Simulation summary

We ran DFT-LDA on CsInI2 (space group No. 15) (remark: doubtful: it relaxed to a cell whose proportions differ from the given one's by over 8%) and found that its m_e* is 0.46 mₑ.